DFT results

- a free-standing (0001) film of 7 cation layers cut from wurtzite (P63mc) GaN, 2×2 cell, with 3 × (OH⁻ added on the positive face and H⁺ added on the negative face), doped with 1 Sc for Ga per 35 Å² cell, dopants in the outermost cation layer at the polarization's negative face: one-shot HSE06 on r²SCAN+rVV10 orbitals and geometries (remark: the same calculation in r2SCAN+rVV10 missed its lab check) segregation energy relative to the film centre, negative if favourable 0.058 eV per Sc